Simulation summary

1. CuAu-ordered copper indium sulfide, Ga dopant on an In site (GaIn), substitution level 1/8: LDA (remark: doubtful: it includes the strain energy of another functional's geometry) substitution energy E_sub -0.38 eV